Simulation summary

With PBEsol ΔSCF on r2SCAN+rVV10 geometries, we obtain for a surface Co atom (bonded to 9 Co, and to S of the adsorbate; 0.1 Å above the adsorbate-free surface's top heavy atom; one of 3 alike) beside reacted SOCl2 (split into S (on Co), O (on Co) and 2 × Cl (on Co)) on bare Co(0001) (coverage 1.19 per nm²) (remark: its calibration, in a metal, may not carry over; other products may be lower; about the mean of a spin-split line) a BE(Co 2p3/2) relative to the Fermi edge with single-line experimental calibration of 778.22 eV.